Cs3LaBi2Se6 [C2/m] / r2SCAN+rVV10 / shear modulus μ: 20 GPa / Young's modulus (Y): 50 GPa
Ni5B3 [I4/mcm] / DFT (r2SCAN) / V/N: 8.4 A^3/atom
GeS3 [C2] / r2SCAN+rVV10 / volumetric mass density: 2.89 g/cm³ / E_hull (compound itself excluded from the hull): 20 meV/atom / cohesive energy (E_coh): 3.60 eV/atom [experimental value: GeS3 (amorphous): density = 2.5 g/cm³]
β-FeB [Pnma], (211) surface / DFT (r2SCAN) / electron work function: 4.80 eV [experimental value: FeB (Pnma): work function = 3.6 eV]
Cu3RuO4 [Pnnm] / DFT (r2SCAN) / ΔH_f: -0.80 eV/atom
SnSb2Se3S [Pmc21] / r2SCAN+rVV10 / V/N: 27.2 A^3/atom
FeCoGe2 [R3m] / DFT (r2SCAN) (remark: the magnetic order is undecided) / maximum local magnetic moment: 3.03 μ_B / μ_0M: 0.74 T / magnitude of the spin polarization at the Fermi level: 22 % / energy advantage of parallel spin alignment over the best alternative arrangement: 0.0 meV per magnetic atom
Ba2Ta4Se3S5 [Pm] / r2SCAN+rVV10 / shear modulus μ: 38 GPa / Young's modulus (Y): 98 GPa
AuSb4P5 [P1] / r2SCAN+rVV10 / V/N: 24.2 A^3/atom
Li7Fe4Co4As8 [Pmm2] / DFT (r2SCAN) / V/N: 15.6 A^3/atom
LuOsPd [P3] / DFT (r2SCAN) / net magnetization: 0.00 μB/atom
CuPt2ScO6 [P-1] / DFT (r2SCAN) / ΔH_f: -1.43 eV/atom
beta-TlB3O5 / hybrid DFT (HSE06) / calculated lowest direct bandgap: 5.56 eV
CuNi4Se5 [P2_1/m] / r2SCAN+rVV10 (remark: the magnetic order is undecided) / net magnetization: 0.02 μB/atom
CuTaF8 [P2/c] / r2SCAN+rVV10 / ΔH_f: -2.75 eV/atom
MoCo (001) [P2_1/m] / DFT (r2SCAN) / surface energy per unit area: 2.48 J/m²